Computed values

HgAs₂S₄ [C2/m] / r2SCAN+rVV10 / per-atom electron population of the occupied Hg(5d) states: 9.9 / occupied Hg 5d band center relative to the valence band maximum: -6.75 eV / per-atom electron population of the occupied As(4s) states: 1.9 / occupied As 4s band center relative to the valence band maximum: -9.82 eV / per-atom electron population of the occupied As(4p) states: 2.6 / per-atom electron population of the occupied S(3p) states: 4.5
Nb₂WTe₄Se₂ [R3m] / r2SCAN+rVV10 / per-atom electron population of the occupied Nb(4d) states: 4.3 / occupied Nb 4d band center relative to the Fermi level: -2.22 eV / per-atom electron population of the occupied W(5d) states: 4.9 / occupied W 5d band center relative to the Fermi level: -3.20 eV / per-atom electron population of the occupied Te(5s) states: 1.8 / occupied Te 5s band center relative to the Fermi level: -11.08 eV
ScZrNS [R3m] / DFT (r2SCAN) / per-atom electron population of the occupied S(3p) states: 4.7 / occupied S 3p band center relative to the Fermi level: -5.15 eV
LaNiRhGaAs [P4/nmm] / DFT (r2SCAN) / per-atom electron population of the occupied La(5d) states: 2.1 / occupied La 5d band center relative to the Fermi level: -2.75 eV / per-atom electron population of the occupied La(4f) states: 0.2 / occupied La 4f band center relative to the Fermi level: -1.86 eV / per-atom electron population of the occupied Ni(3d) states: 8.9 / occupied Ni 3d band center relative to the Fermi level: -1.70 eV
KAcSnBr₆ [P4₂nm] / r2SCAN+rVV10 / per-atom electron population of the occupied K(3p) states: 6.0 / occupied K 3p band center relative to the valence band maximum: -12.32 eV / per-atom electron population of the occupied Ac(6d) states: 1.6 / per-atom electron population of the occupied Ac(5f) states: 0.4 / occupied Ac 5f band center relative to the valence band maximum: -1.58 eV / per-atom electron population of the occupied Sn(5s) states: 2.0
ScFe₃Co₈Ga₄ [R3̄m] / DFT (r2SCAN) / per-atom electron population of the occupied Ga(4s) states: 1.2 / occupied Ga 4s band center relative to the Fermi level: -7.56 eV / per-atom electron population of the occupied Ga(4p) states: 2.7 / occupied Ga 4p band center relative to the Fermi level: -3.74 eV
KGdP4O12 [P21/c] / DFT (r2SCAN) / per-atom electron population of the occupied K(3p) states: 6.0 / occupied K 3p band center relative to the valence band maximum: -10.96 eV / per-atom electron population of the occupied Gd(5d) states: 1.1 / occupied Gd 5d band center relative to the valence band maximum: -3.36 eV / per-atom electron population of the occupied Gd(4f) states: 7.0 / occupied Gd 4f band center relative to the valence band maximum: -1.77 eV
BaEuSn [Pnma] / DFT (r2SCAN) / per-atom electron population of the occupied Sn(5s) states: 1.5 / occupied Sn 5s band center relative to the valence band maximum: -6.65 eV / per-atom electron population of the occupied Sn(5p) states: 3.7 / occupied Sn 5p band center relative to the valence band maximum: -1.24 eV
K4CdCl6 [R-3c] / r2SCAN+rVV10 / per-atom electron population of the occupied K(3p) states: 6.0 / occupied K 3p band center relative to the valence band maximum: -11.25 eV / per-atom electron population of the occupied Cd(4d) states: 10 / occupied Cd 4d band center relative to the valence band maximum: -6.32 eV / per-atom electron population of the occupied Cl(3p) states: 5.8 / occupied Cl 3p band center relative to the valence band maximum: -0.97 eV
PaO₂Br [Cmcm] / r2SCAN+rVV10 / per-atom electron population of the occupied Pa(6d) states: 1.6 / occupied Pa 6d band center relative to the valence band maximum: -3.49 eV / per-atom electron population of the occupied Pa(5f) states: 1.5 / occupied Pa 5f band center relative to the valence band maximum: -2.29 eV / per-atom electron population of the occupied O(2p) states: 4.5 / occupied O 2p band center relative to the valence band maximum: -2.88 eV
Ac₂CrTeO₈ [P1̄] / DFT (r2SCAN) / per-atom electron population of the occupied Cr(3d) states: 4.0 / occupied Cr 3d band center relative to the valence band maximum: -3.11 eV / per-atom electron population of the occupied Ac(6d) states: 1.0 / occupied Ac 6d band center relative to the valence band maximum: -3.46 eV / per-atom electron population of the occupied Ac(5f) states: 0.4 / occupied Ac 5f band center relative to the valence band maximum: -2.91 eV
Ti₂Pd₅ [C2/c] / DFT (r2SCAN) / per-atom electron population of the occupied Ti(3d) states: 2.7 / occupied Ti 3d band center relative to the Fermi level: -2.38 eV / per-atom electron population of the occupied Pd(4d) states: 9.3 / occupied Pd 4d band center relative to the Fermi level: -3.37 eV